DFT results

We ran RPBE//rev-vdW-DF2 on the elementary step AlHF* → AlF* + H* at the Al/Rh-terminated (110) surface of RhAl (remark: a bond is so stretched that an adsorbate may be little more than its pieces) and found that its E_a from the adsorbed reactant is 0.02 eV. We ran r²SCAN+rVV10 on the reaction Hf-O + HF → Hf-F + H-O of one molecule with one Hf-O bond in HfAl2O5 in non-crystalline form (at one 2.23 Å bond picked as typical, with the attacked Hf bonded to 5 O, and the leaving O to 1 Al and 2 Hf at angles of 100° and 140° to the bond, before the molecule comes) (remark: a learned potential made the glass) and found that its QTAIM charge of the attacked Hf center is 2.63 e and its Bader charge on the leaving O atom is -1.48 e. We ran harmonic transition-state theory on RPBE//rev-vdW-DF2 on TaI5* → TaI4* + I* on the Si-terminated TaSi2(10-12) surface (remark: the surface itself rearranges; the saddle has no imaginary mode on a rigid slab; the saddle is mainly another motion than the bond's breaking; further bonds break past the saddle) and found that its log10 of the backward rate constant in site⁻¹ s⁻¹ at 300 °C and unit coverages is 1.2. We ran ωB97M-V//ωB97X-D3(BJ) on the gas-phase dissociative ionization e⁻ + Mo(CO)(NH3) → Mo(NH3)⁺ + CO + 2 e⁻ (remark: not checked against measurements) and found that its thermodynamic energy threshold E_thr at 0 K is 6.45 eV. We ran RPBE on r²SCAN+rVV10 geometries on single Cs atom on unsupported graphene with a six-carbon pore, one hexagon in size, whose 6 pore-edge atoms are substituted by N (remark: the same calculation in r2SCAN+rVV10 missed its lab check) and found that its binding energy at the global-minimum site with respect to the free atom, positive if bound is 3.60 eV, its E_TS (through-sheet penetration, free atom = 0) is -2.83 eV, its most favourable site energy, adatom on the perfect sheet taken as zero is -2.50 eV and its saddle-point energy for permeation through the sheet, relative to an adatom on the pristine sheet is -1.74 eV. When adsorbed SiCH3 on CoSi(100) (mixed Co/Si termination, O precoverage 7.7 nm⁻²) (surface cell area 1.17 nm²) is calculated with rev-vdW-DF2 (remark: the surface itself rearranges; the layer rearranges into a lower form than its reference), the minimum adsorbate–surface Si–Co distance is 2.21 angstrom, the minimum Si-Si bond length between adsorbate and surface is 2.30 angstrom, the d(C–H) in the adsorbate is 1.10 angstrom and the d(C–Si) in the adsorbate is 1.86 angstrom. When Heusler Ni2ZrAl (r²SCAN geometry) is calculated with r²SCAN + spin-orbit coupling + Boltzmann transport with a constant mean free path (remark: not checked against measurements; the lattice has imaginary phonons at 295 K in one or more functionals), the relative resistivity change in a transverse magnetic field (orbital effect, averaged over three axes, B times mean free path of 100 T nm) is 1.2 %, the relative resistivity change in a transverse magnetic field (orbital effect, averaged over three axes, B times mean free path of 1000 T nm) is 40 %, the orbital LMR at B × MFP = 100 T nm (mean of three axes) is 0.69 % and the orbital LMR at B × MFP = 1000 T nm (mean of three axes) is 12 %. We ran r²SCAN-D4//ωB97X-D3(BJ) on the gas-phase dissociative ionization e⁻ + BCl(OH) → BCl⁺ + OH + 2 e⁻ (remark: not checked against measurements) and found that its thermodynamic energy threshold E_thr at 0 K is 14.47 eV. We ran HSE06 on N_O-H complex near the a-HfO2/a-InGaZn4O7 interface (d_int = 6.7 Å (in a-InGaZn4O7, from interface #1)) (remark: one site in one model; the passivant doesn't stay bonded at the defect; its depth differs with its charge) and found that its total spin moment in charge state +4 is 2 μ_B and its max. Hirshfeld spin per atom (N, q = +4) is 1.02 μ_B. We ran r²SCAN+rVV10 on perovskite BaZrO3 ((110) film at +2% biaxial strain, space group Ibam) (remark: not checked against measurements) and found that its theoretical E_gap is 3.52 eV. When a hydroxyl's O at interstitial H (charge +1) in In-Zn-O in the amorphous phase (In:Zn at. ratio 1:1) is calculated with r²SCAN with a full core hole (remark: such values missed their lab check; a learned potential made the glass; some sites aren't minima in HSE06; most sites include a lasting rearrangement of the glass), the centre of gravity of the oxygen K-edge absorption spectrum in the range 528–548 eV (broadened by 1 eV, calibrated to the experimental ZnO peak), mean for the 5 sites with 2 In and 1 Zn nearest neighbours is 539.34 eV, the intensity-weighted mean energy of O K-edge absorption in the 528–548 eV range, averaged over the 4 sites where the absorber bonds to 3 In, with spectra broadened by 1 eV and calibrated to the measured peak of ZnO is 539.23 eV, the centre of gravity of the oxygen K-edge absorption spectrum in the range 528–548 eV (broadened by 1 eV, calibrated to the experimental ZnO peak), mean for the 3 sites with 1 In and 2 Zn nearest neighbours is 539.34 eV, the intensity-weighted mean energy of O K-edge absorption in the 528–548 eV range, averaged over the 3 sites where the absorber bonds to 3 Zn, with spectra broadened by 1 eV and calibrated to the measured peak of ZnO is 539.41 eV, the ΔE_onset at the O K absorption edge (same atom, with defect minus without), mean over 15 sites is 1.76 eV and the shift in the O K-edge onset energy relative to the same atom in the defect-free structure, lowest value among 15 sites is 0.91 eV. When SiOH* → OH* + Si* on Mo(321) is calculated with harmonic transition-state theory on rev-vdW-DF2 (remark: this method missed its lab check on barriers), the log10 of the forward rate coefficient in s⁻¹ at 200 °C is 11.7, the log10 of the forward rate coefficient in s⁻¹ at 300 °C is 11.9, the log10 of the forward rate coefficient in s⁻¹ at 400 °C is 12.0 and the log10 of the backward rate constant in site⁻¹ s⁻¹ at 300 °C and unit coverages is 3.3.